Simulation summary

Compound & Case & Functional & Remark & Defect charge q stable over the whole Si$_{0.5}$Ge$_{0.5}$ bandgap [e] \\
\hline
Si dangling bond (backed by three O) with added F near the interface of SiO2 on Si0.5Ge0.5(001) strained to Si & in the amorphous SiO$_{2}$, 3.2 Å away from interface 2 & HSE06 hybrid DFT & one site in one model; shallow levels aren't counted; a lower structure may be missing & 0.00 \\